Calculated properties

Compound  Space group  Case  Method  Density of states within about 0.4 eV of the Fermi energy [states/eV per atom]
Ta3W  P4/mmm  Mo substituting for W, 1 in 8  HSE  0.895